Simulation summary

Calculations on Mn$_{2}$Nd$_{2}$BaO$_{7}$ [I4/mmm] with r²SCAN yield a crystal density of 6.90 g/cm3, a ΔE vs. competing phases of 5 meV per atom and a density of states at the Fermi level of 0.08 per eV per atom.

Calculations on Sn$_{2}$Ra$_{3}$S$_{7}$ [P2$_{1}$/c] with HSE yield a calculated minimum direct energy gap of 3.18 eV and a calculated band gap with SOC of 3.13 eV.

With G0W0@r2SCAN, we obtain for AlAs$_{3}$O$_{6}$ [Cmc2$_{1}$] a calculated E$_{g}$^G₀W₀ of 5.56 eV.

With r²SCAN, we obtain for Sc$_{3}$YO$_{6}$ [P2$_{1}$/m] a K$_{0}$ of 182 GPa.

With the study of a defect (r2SCAN, against HSE06's band edges, with one trapped carrier's self-interaction removed), we obtain for La on Hf's site in Ag2HfTeO6 [R3] a formation energy of the defect with the Fermi level at mid-gap, under growth conditions that favour it of 1.52 eV.

Calculations on TiSmGe [I4/mmm] (treated as non-magnetic) with r²SCAN yield a crystal density of 6.85 g/cm3 and a density of states at the Fermi level of 1.383 per eV per atom.

With r²SCAN, we obtain for Sn$_{2}$Sc$_{6}$O [Fm$\bar{3}$m] a highest magnetic moment on any atom of 0.34 μ_B, a net magnetization of 0.29 T, an abs(P(E$_{F}$)) of 24 % and a lowest energy among non-FM spin configurations, referenced to FM of 11 meV per magnetic atom.

Calculations on BaMgPF [P4/nmm] with HSE yield a calculated band gap E$_{g}$ of 2.46 eV.